According to r²SCAN+rVV10, calcium and hafnium co-doped AlN, hexagonal BN-like polymorph with planarity enforced, 16.7% and 16.7% of cation sites respectively (+1% biaxial strain relative to the wurtzite phase's (0001) plane, one Al32Ca8Hf8N48 SQS cell) has an average effective coordination number of N of 3.4 and an average bond length of N of 1.927 Å.

According to r²SCAN+rVV10, layered hexagonal (held flat) GaN with Be on 4.17% of the cation sites and Ti on 4.17% of the cation sites (stress-free, one quasi-random Ga44Be2Ti2N48 cell) has an average effective coordination number of N of 3.4 and an average bond length of N of 1.921 Å.